DFT results

Within r2SCAN+rVV10, initially bare α-Al2O3(1-102), after adsorbing 1.6 HF per nm² (1.22 nm² cell) (remark: from a provisional projection) is found to have a mean H-O ICOHP (added H bonded to 1 O) of -9.10 eV and a mean H-O bond order ICOBI (added H bonded to 1 O) of 0.73.

Within r2SCAN+rVV10, hydroxylated m-ZrO₂(001) (7.5 bridging OH/nm²) after adsorption of 5.6 HF/nm² (1.07 nm² surface cell) (remark: a lower structure may exist; a rebuilt layer, which a real surface needn't reach; from a provisional projection) is found to have a mean H-O ICOHP (added H bonded to 1 O) of -9.26 eV and a mean H-O bond order ICOBI (added H bonded to 1 O) of 0.74.

initially pristine α-MoO₃(010) with HCl adsorbed at 7.0 nm⁻² (1.29 nm² surface cell) was studied in r2SCAN+rVV10 (remark: a rebuilt layer, which a real surface needn't reach; from a provisional projection; the slab may be too thin), where its mean H-O ICOHP (added H bonded to 1 O) equals -8.64 eV and its mean H-O bond order ICOBI (added H bonded to 1 O) equals 0.67.

Within r2SCAN+rVV10, fluorinated bixbyite Y2O3(111), with 3.1 bridging F per nm², after adsorbing 2.1 HF per nm² (1.94 nm² cell) (remark: from a provisional projection) is found to have a mean H-O ICOHP (added H bonded to 1 O) of -9.39 eV and a mean H-O bond order ICOBI (added H bonded to 1 O) of 0.83.